DFT results

formula	space group	case	method	remark	result
triclinic C4H5NO4S	#2	+1% isotropic strain within the (100) plane	HISS	-	theoretical smallest valence-to-conduction band gap at the same k-point 5.471 eV
hexagonal Ru2B3	#194	-	OFR2	-	D(E) averaged from about 0.2 eV below to about 0.2 eV above E_F 0.203 states/eV per atom
triclinic Ag2CuGeSe2Te2	#1	-	DFT-PBEsol	-	atomic volume 26.4 Å³ per atom
trigonal HfTiVTe6	#156	-	rev-vdW-DF2	-	total magnetic moment per atom 0.13 μ_B/atom
orthorhombic Sc4SiSe3	#65	-	hybrid DFT (HSE06)	-	theoretical band gap E_g 0.00 eV
pentaerythritol (C5H12O4)	-	under 2 GPa pressure	DFT (LDA)	-	hole effective mass (harmonic mean over directions) 2.485 m₀
trigonal Ag5Al3	#156	-	DFT-PBEsol	doubtful	D(E) averaged from about 0.2 eV below to about 0.2 eV above E_F 0.264 states/eV per atom
cubic KRbU2O6	#225	-	DFT (r2SCAN)	-	atomic volume 16.1 Å³ per atom
orthorhombic Cd2Y4Au4ZnAgIn6	#44	-	HISS	-	theoretical band gap E_g 0.00 eV
tetragonal Ta4RhAl	#97	-	hybrid DFT (HSE06)	-	formation energy per atom -0.30 eV per atom
tetragonal Cs2InH5	#123	-	hybrid DFT (HSE06)	-	unit-cell edge length a 6.568 angstrom; lattice constant c 4.131 angstrom; calculated density 3.593 g/cm3; average nearest-neighbor distance ⟨d_NN⟩ 2.242 angstrom; minimum first-shell distance around In 1.920 angstrom; longest center-to-vertex distance in the In coordination polyhedron 2.066 angstrom
Na2LiBi3ZrS8	C2/m	-	hybrid DFT (HSE06)	-	theoretical smallest valence-to-conduction band gap at the same k-point 2.842 eV
monoclinic W5Se8	#12	-	PET-MAD-S 1.6 (machine-learned potential)	-	arithmetic mean of the Voigt and Reuss shear moduli 43.84 GPa; isotropic Young's modulus in the Voigt–Reuss–Hill (VRH) scheme 113.6 GPa; ν (Hill average) 0.295; polycrystalline longitudinal elastic wave velocity v_l 3.881 km s⁻¹; S-wave velocity of the polycrystalline material 2.091 km s⁻¹; Debye characteristic temperature from elastic data 257.1 K
trigonal Ti3STe5	#156	+3% isotropic strain within the (0001) plane	r²SCAN+D3(BJ)	-	ε_zz (z normal to the (0001) plane) -2.940 %
trigonal SnPd2Te3Se3	#156	-	DFT (r2SCAN)	-	D(E) averaged from about 0.2 eV below to about 0.2 eV above E_F 0.403 states/eV per atom
orthorhombic Hf5Cr	#65	-	DFT-PBEsol	-	D(E) averaged from about 0.2 eV below to about 0.2 eV above E_F 1.182 states/eV per atom
orthorhombic BaSc4O7	#59	-	DFT (r2SCAN)	-	median optical excitation energy 8.487 eV
orthorhombic GaSb	#63	-	DFT (r2SCAN)	doubtful: it relaxed to a cell whose proportions differ from the given one's by over 8%	atomic volume 25.1 Å³ per atom
orthorhombic TaPt6Pb	#38	-1% isotropic strain within the (100) plane	DFT (r2SCAN)	-	atomic volume 16.4 Å³ per atom
monoclinic RuCo6	#12	+0.5% isotropic strain within the (100) plane	PBEsol+DMFT	-	maximum dynamically screened moment of a d shell in the paramagnetic state 0.606 Bohr magnetons; max. instantaneous d moment 1.586 Bohr magnetons; quasiparticle mass renormalization 1.900
orthorhombic SrHgGeSe4	#40	-	r²SCAN+D3(BJ)	-	hole effective mass (harmonic mean over directions) 0.595 m₀
SrRuTeO6	P-31c	-	DFT (r2SCAN)	-	formation energy per atom -1.77 eV per atom
hexagonal Sc2S	#186	under 2 GPa pressure	LAK	-	D(E) averaged from about 0.2 eV below to about 0.2 eV above E_F 0.877 states/eV per atom
orthorhombic Ni3O4	#65	-	DFT-PBEsol	-	atomic volume 9.3 Å³ per atom